Computed values

Within PBEsol, As substituting for Ru in CsCl-type RuSi (Pm-3m) (1 in 16) is found to have a density of states within about 0.4 eV of the Fermi level of 0.235 states/eV per atom.
The (1 1 0) surface plane of RuNiCuAl₂ intermetallic (I4mm) (8.4 Å thin film) was studied in PBEsol, where its density of states within about 0.2 eV of the Fermi level equals 0.578 states/eV per atom.
The neutral point defect Ptᵢ in cesium platinum iodide (Cs₂PtI₆) (Fm3̄m) (36-atom host supercell) was studied in r2SCAN (remark: doubtful: the moment doesn't fit the electron count, so bands are partly filled on this k-mesh), where its net spin moment of the cell equals 1.001 μB and its largest spin moment on one atom equals 0.184 μB.
Within r2SCAN, Cl substituting for O (site 2 of 3) in La2WO6 (P21/c) (8.33% Cl) (remark: doubtful: two programs disagree under PBEsol) is found to have a largest spin moment on one atom of 0.351 μB.
The (112̄0) surface plane of CsHNaP (P3m1) (20.3 Å thin film) was studied in optB86b-vdW, where its electron affinity equals 2.27 eV.
The point defect In_Si in barium gallium silicide (Ba₂Ga₃Si) (Fmmm) (sublattice concentration 1/4) was studied in HSE06, where its density of states within about 0.4 eV of the Fermi level equals 0.376 states/eV per atom.
FeCo8 (I4/mmm) was studied in PBEsol, where its transverse speed of sound in a polycrystal equals 3.437 km/s and its elastic Debye temperature equals 521.7 K.
Within MGGAC, FeAl₂ intermetallic (Fddd) (remark: doubtful: the cells may be in different spin or electronic states, so their differences needn't come from the stated change) is found to have a calculated widest gap near the Fermi level of 0.702 eV.
Within BEEF-vdW, the (1 0 1) surface plane of Br₄I₂Rb₂Te (I4/m) (6.4 Å thin film) is found to have an ionization energy of 6.38 eV.
The neutral point defect Cᵢ in HfTaPd₆ intermetallic (P6₃/mmc) (32-atom host supercell) was studied in r2SCAN, where its largest shift of a host atom equals 0.213 Å.
Zn8AgSe9 (Cm) (middle pair) was studied in optB88-vdW (remark: doubtful: it includes the strain energy of another functional's geometry), where its interaction energy of the pair (negative for attraction) equals -0.055 eV.
Within HSE06, the (0 0 1) surface plane of V₆Mo₂Mn intermetallic (C2/m) (12.6 Å thin film) (remark: doubtful: it includes the strain energy of another functional's geometry) is found to have a surface energy of 3.22 J/m2.
The point defect Pt_Pd in delafossite CoO₂Pd (R3̄m) (doped with 25% platinum) was studied in BLYP, where its density of states within about 0.4 eV of the Fermi level equals 0.293 states/eV per atom.
Within r2SCAN, the point defect N_S (site 5 of 7) in cadmium zinc sulfide (Cd₂Zn₅S₇) (R3m) (sublattice concentration 1/21) is found to have a substitution energy of 3.84 eV.
The point defect In_Ge in Ge₂MnOS₆Sr₂ (P4̄2₁m) (sublattice concentration 1/8) was studied in r2SCAN (remark: not the ground state), where its lattice constant a equals 9.526 Å, its lattice constant c equals 6.262 Å, its mean distance from the doped site to its nearest neighbour equals 2.141 Å and its change in volume per atom equals 0.439 %.
The (101̄0) surface plane of lanthanum iron gallium germanide (La₃FeGa₃Ge₂) (P6̄2m) (12.3 Å thin film) was studied in r2SCAN, where its surface energy equals 0.85 J/m2.